First-principles data

| Crystal | Symmetry | Case | Method | Shortest bond length of Ga at the dislocation core in the 0 charge state [Å] | net atomic charge of Ga at the dislocation core from Löwdin population analysis, charge state 0 [e] | Separation between the most favourable binding site and the centre of the dislocation core in charge state 0 [Å] | Excess Voronoi volume, in the undecorated dislocation core, of the lowest-energy site for defect charge 0 [%] |
|---|---|---|---|---|---|---|---|
| InP | F-43m | Ga_In at the In core of the 30° Shockley partial dislocation, Burgers vector 1/6⟨112⟩, line along ⟨110⟩, glide plane (111), core structure: glide set, with its core atoms paired along the line, one defect per 16.7 Å of line | r2SCAN meta-GGA | 2.37 | 0.14 | 4.3 | -4.1 |